Simulation summary

With HSE06 hybrid DFT, we obtain for wurtzite BSb a calculated energy band gap of 1.38 eV.

Calculations on Hf3TaAs [Pm-3m] with DFT (PBEsol) yield a ν_VRH of 0.307, a longitudinal acoustic velocity (polycrystalline average) of 4.182 km s⁻¹, a transverse elastic wave velocity in the polycrystal of 2.208 km s⁻¹ and a Debye temperature derived from elastic moduli of 260.0 K.

Calculations on MgIr3 [Imm2] (at 3 gigapascals) with r2SCAN meta-GGA (remark: without LO-TO splitting) yield a maximum zone-center phonon frequency (no LO-TO splitting) of 348 cm⁻¹.

With r2SCAN meta-GGA, we obtain for TiSi2-type RuAl2 (remark: without LO-TO splitting) a maximum zone-center phonon frequency (no LO-TO splitting) of 477 cm⁻¹.

Calculations on TiN [P-6m2] (at the lattice parameters of MoN) with r²SCAN+rVV10 yield an electronic DOS in a window of about ±0.2 eV centered on the Fermi energy of 0.251 states/eV per atom, an average band velocity magnitude at EF of 3.539 10⁵ m/s, a spin polarization P close to the Fermi level of 4.01 % and a largest local magnetic moment (spin contribution) of 0.604 Bohr magnetons.

Calculations on SrZrV2O8 [P-3m1] with r2SCAN meta-GGA yield an atomic volume of 15.7 A^3/atom.

With DFT (PBEsol), we obtain for TaWMoAs3 [R3] an electronic DOS in a window of about ±0.2 eV centered on the Fermi energy of 0.575 states/eV per atom, a shear modulus (VRH average) of 113.0 GPa, a Young's modulus (Voigt–Reuss–Hill average) of 285.4 GPa, a c11 of 281.4 GPa, a c12 of 117.3 GPa and a c13 of 166.8 GPa.

Calculations on GaAl3N3As [P3m1] (on the lattice of GaAl3N3Sb) with r2SCAN meta-GGA yield an electronic DOS in a window of about ±0.2 eV centered on the Fermi energy of 0.137 states/eV per atom.